Iron at an interstitial site in GaN (gallium nitride) (charge +1, 3 unpaired electrons) was studied in DFT (PBEsol), where its Fe–Ga distance (4th to 6th nearest Ga atoms) equals 2.48 Å, its Fe–Ga stretching force constant for the 4th to 6th nearest Ga atoms equals 4.3 eV/Å², its Fe–N distance (4th to 6th nearest N atoms) equals 2.55 Å and its Fe–N stretching force constant for the 4th to 6th nearest N atoms equals 1.0 eV/Å².